Simulation summary

We ran r2SCAN on Gd3ONTe2 [Pnma] and found that its 2p-projected electron count per N site in the occupied bands is 4.0, its normalized first moment of the occupied N 2p projected density of states about the VBM is -1.88 eV, its 5s-projected electron count per Te site in the occupied bands is 1.7, its normalized first moment of the occupied Te 5s projected density of states about the VBM is -10.46 eV, its 5p-projected electron count per Te site in the occupied bands is 4.6 and its normalized first moment of the occupied Te 5p projected density of states about the VBM is -1.98 eV.